Calculated properties

According to DD-r2SCAN, a pair made of a substitutional Si impurity and the H interstitial (Si_Ge–H_i) in α-germanium (overall spin moment 0 μB when the defect charge is +1, 1 μB when it is 0) (remark: one charge is never the lowest (negative U)) has a donor level (+1/0) above Ev of 0.56 eV and a donor level (+1/0) below Ec of 0.14 eV.
According to DD-RSH-CAM, substitutional Pd on the Zr site (Pd_Zr) in hafnium zirconate (P-1) (ordered alloy) has a zero-phonon line energy E_ZPL for capture of an electron by the defect with charge -1 of 3.52 eV, a reorganisation energy λ for electron capture by a centre of charge -1 of 1.98 eV, a mean phonon energy ħω for electron capture at q = -1 of 48 meV, a classical electron capture barrier ΔEb (initial charge -1) of 0.30 eV, a vertical emission energy for radiative electron capture by the -1 state of 1.54 eV and an emission FWHM at 300 K for electron capture in charge state -1 of 0.85 eV.
At the r2SCAN on r2SCAN+rVV10 geometries level, a surface Al atom (bonded to 5 O; 4.1 Å below the adsorbate-free surface's top heavy atom) beside the adsorbed product of the step O-H* + SiH(NMe2)3 → O-SiH(NMe2)2* + HNMe2 on chlorinated α-Al2O3(0001), with 5.1 terminal Cl and 5.1 bridging OH per nm² (coverage 0.73 per nm²) (remark: the product may have lower forms) shows an initial-state Bader charge of Al (no core hole) of 2.50 e and a Bader charge of Al with the core hole (hole charge included) of 2.95 e.
According to harmonic transition-state theory on RPBE//rev-vdW-DF2, the reaction NiCp2* → Ni(Cp)* + (Cp)* on Ni/Si-terminated NiSi(111) precovered with 1.3 (Cp) per nm² (surface cell area 1.54 nm²) (remark: the saddle is mainly another motion than the bond's breaking; may be too fast, as any rise to the separated fragments isn't counted) has a 200 °C forward rate constant, log10(k/s⁻¹) of 1.7, a 300 °C forward rate constant, log10(k/s⁻¹) of 3.9 and a 400 °C forward rate constant, log10(k/s⁻¹) of 5.4.
At the transition-state theory on r2SCAN+rVV10 level, the reaction Si-O + CH3OH → Si-OCH3 + H-O of one molecule with one Si-O bond in glassy Si2N2O (attack on Si bonded to 1 O and 3 N, cleaving one typical 1.64 Å bond to O that bridges 2 Si at 114°) (remark: not checked against measurements; a learned potential made the glass; other bonds change too; includes the molecule's move from another atom, where it may react more easily; the attacked bond doesn't fully break; a higher saddle may lie on the way; no tunnelling or back reaction) shows a log10 of the frequency factor in s⁻¹ at 25 °C, zero-point term included of 15.1, a log10 rate coefficient (s⁻¹, molecule already at the bond, 400 °C) of 0.8, a log10 of the frequency factor in s⁻¹ at 400 °C, zero-point term included of 14.3, a log10 rate coefficient (s⁻¹, molecule already at the bond, 900 °C) of 6.4 and a log10 of the frequency factor in s⁻¹ at 900 °C, zero-point term included of 14.1.
At the r2SCAN meta-GGA level, a Ga atom (neighbours O at 1.88, 1.89, 1.90, 2.04 and 2.09 Å; nearest metal In at 3.13 Å; 2.39 Å from the defect) at interstitial H (charge +1; as a hydroxyl; nearest metals Zn at 2.3 Å, Ga at 2.4 Å, In at 2.6 Å, Ga at 3.0 Å and In at 3.0 Å) in amorphous 3:2:1 indium-gallium-zinc oxide (remark: such values missed their lab check; a learned potential made the glass) shows a ⁷¹Ga quadrupole coupling C_Q (eQV_zz/h) of 18.0 MHz and a quadrupolar asymmetry parameter ηQ of 0.61.
At the harmonic transition-state theory on r2SCAN+rVV10//rev-vdW-DF2 level, the reaction Ru(CH2CHCH2)2(cod)* → Ru(CH2CHCH2)(cod)* + CH2CHCH2* on Ru(0001) precovered with 1.9 CH2CHCH2 per nm² (1.59 nm² cell, cod: 1,5-cyclooctadiene) (remark: the same calculation in rev-vdW-DF2 missed its lab check on clean surfaces' barriers; the path may rise further; a lower path may have been missed; only an estimate, as no saddle converged; may be too fast, as any rise to the separated fragments isn't counted) shows a 200 °C forward rate constant, log10(k/s⁻¹) of 10.5, a 300 °C forward rate constant, log10(k/s⁻¹) of 11.0 and a 400 °C forward rate constant, log10(k/s⁻¹) of 11.3.
At the r2SCAN molecular dynamics level, a recoiling Sb atom in cubic gallium(III) antimonide (F-43m) (single 15.7 eV recoil event in a 144-atom cell at 0 K, 4-fold Ga coordination, launched ~3° from [110] and 33° from the vector to a bonded neighbour, initial line of flight passing 0.2 Å from the Sb atom 4.3 Å ahead) shows a distance between the recoiling atom and its original site 864.79 fs into the recoil of 0.24 Å and a distance between the recoiling atom and its original site 1292.29 fs into the recoil of 0.59 Å.
At the BEEF-vdW on rev-vdW-DF2 geometries level, an ordered monolayer of the alkene C14H28 (Si-H* + R-CH=CH2 → Si-CH2CH2R*, R = dodecyl) on Si(110), with one H on each top Si atom (remark: this kind of calculation missed its lab check) shows a packing density with the lower energy per molecule (3.19 vs. 4.79) of 3.19 molecules/nm².
According to r2SCAN meta-GGA, Ni on Ga's site in zinc-blende GaAs (F-43m) (in its lowest form at each charge) has a lowest principal elastic dipole moment at charge -1 and EF = Ev (positive sign: defect expands the lattice) of -4.4 eV, an elastic dipole tensor, middle principal component, q = -1, EF at VBM, positive if the defect expands the lattice of -4.4 eV and a maximum eigenvalue of the elastic dipole tensor Pij for q = -1 and EF = E_VBM (positive = expansive) of 0.4 eV.
At the PBE0-D3(BJ)//ωB97X-D3(BJ) level, the encounter complex in the gas-phase protolytic reaction of Nb(CH3O)Cl4 with CH3OH yielding Nb(CH3O)2Cl3 and HCl (singlet spin state) (remark: not checked against measurements) shows a H_rel (298 K, separated reactants as zero) of -77.0 kJ/mol.
According to DLPNO-CCSD(T)/CBS//B3LYP-D4 plus ωB97M-V/SMD solvation, the aqueous oxidation of the Si-H bond of SiH2(CH3)-H (a cluster model of hydrogen-rich SiC or SiCO) by H2O2 (3 addl. explicit H2O, 1 M etchant, alt. path (not lowest found), stepwise oxidation) (remark: this method missed its lab check) has a Gibbs free energy barrier at 25 °C (largest rise from the reactants or any preceding minimum) of 149.9 kJ/mol.